K interstitial in a-Al₂O₃, charge +1, mean over cells; DFT (r2SCAN) (remark: a learned potential made the glass); Bader charge of K (at the start of migration): 0.83 e; net spin moment (at the start of migration): 0 μB; distance from K to its nearest atom (at the start of migration): 2.54 Å; strain energy of the glass (at the start of migration): 0.67 eV
one K atom on free-standing monolayer 1H-WSe2 with O in place of one Se of the upper face, where it lands from above; r2SCAN+rVV10; Bader charge of K: 0.90 e; shortest K-O distance: 2.48 Å
K interstitial in a-In₂O₃, charge +1, mean over cells; DFT (r2SCAN) (remark: a learned potential made the glass); Bader charge of K (at the transition state of migration): 0.75 e; net spin moment (at the transition state of migration): 0 μB; distance from K to its nearest atom (at the transition state of migration): 2.37 Å; strain energy of the glass (at the transition state of migration): 3.26 eV
K single atom + V_S(top) in free-standing 1T-SnS₂ monolayer, where it lands from above; r2SCAN+rVV10; Bader charge of K: 0.89 e; Hirshfeld moment of K: 0.01 μB; net spin moment: 1 μB; shortest K-S distance: 3.20 Å; shortest K-Sn distance: 3.69 Å